At the r²SCAN level, TbTi2Ga4 intermetallic in I4/mmm, tetragonal shows a mean Bader effective charge QB of Tb of 1.44 e, a mean Bader effective charge QB of Ti of 1.03 e and a mean Bader effective charge QB of Ga of -0.88 e.

At the r2SCAN shifted to the HSE06 gap level, the cesium rubidium neptunium oxide CsRbNpO4 in I4mm, tetragonal shows a RI (long-wavelength limit) of 1.91, an ε_inf of 3.66, a refractive index at a wavelength of 589 nm of 1.97, a long-wavelength birefringence of 0.002, a birefringence at 589 nm of 0.025 and a Vd of 23.

According to r2SCAN+rVV10, C32H20N4 in P-1 has a single-crystal elastic constant C45 of -2.8 GPa, a single-crystal elastic constant C46 of 0.0 GPa and a single-crystal elastic constant C56 of 0.2 GPa.

At the r2SCAN+rVV10 level, CH8BN in Pnma, orthorhombic shows a formation energy from the elements of -0.2 eV atom⁻¹.

According to r2SCAN shifted to the HSE06 gap, the sodium lithium copper bromide NaLiCuBr3 in P2_1/m, monoclinic has a RI at 589 nm (along c) of 1.83, an index of refraction for 589 nm light polarized perpendicular to the bc-plane of 1.85 and a nb(589 nm) of 1.86.

According to r²SCAN, AsCoTe in Pmn2_1, orthorhombic has an abs(CQ) for As of 152 MHz, a highest As NQR frequency of 75.9 MHz, an electric field gradient Vzz at Te of 19.2 ×10²¹ V/m² and an EFG asymmetry (Te) of 0.70.

At the r²SCAN level, the titanium copper silicide Ti2Cu3Si in P6_3/mmc, hexagonal shows a R(450 nm) of 55 %, a R(550 nm) of 53 %, a R(633 nm) of 54 % and a R(650 nm) of 53 %.

At the r2SCAN+U level, Na3Ti2VO6 in P-1 shows a magnetic moment of 0.0 μB/atom.